orthorhombic ordered PbHf0.5Zr0.5O3 (Pmm2) / PBEsol / electron effective mass m*: 0.32 m₀
tetragonal cesium iron bromide CsFeBr4 (P4/mmm) / HSE06 / highest spin moment of any atom: 3.923 Bohr magnetons
CuAu-ordered In0.5Ga0.5P / WC / θ_D^el: 344.7 K
BiSb3S6, two-dimensional crystal / RPBE (remark: doubtful: it relaxed to a cell whose proportions differ from the given one's by over 8%) / E_f: -0.2 eV atom⁻¹
alpha-PtO2 (P-3m1) / rev-vdW-DF2 / softest optical mode frequency at q = 0 (negative if unstable): 496.4 cm^-1
triclinic chromium vanadium molybdenum oxide CrVMoO7 (P-1) / PBE+U / E_f: -2.2 eV atom⁻¹
tetragonal lead calcium tin oxide PbCaSn2O6 (P4/mmm) / MACE-MPA-0 (machine-learned potential) / softest optical mode frequency at q = 0 (negative if unstable): -128.5 cm^-1
cubic tungsten oxide WO3 (Pm-3m) / PET-OMAD-S (machine-learned potential) / E − E(Im-3): 0.31 meV/atom